crystal; system; theory; remark; average Ba–ligand bond length [Å]; shortest nearest-neighbour bond length at Ba sites [Å]; CN_eff(Ba); max. Ba displacement from ideal site [Å]; average Zr–ligand bond length [Å]; shortest nearest-neighbour bond length at Zr sites [Å]
perovskite BaZrO3 with 1 C for Zr in 8 formula units; stress-free, space group R3m; r2SCAN+rVV10; "not checked against measurements; its symmetry isn't settled"; 2.951; 2.763; 11.5; 0.36; 2.077; 1.894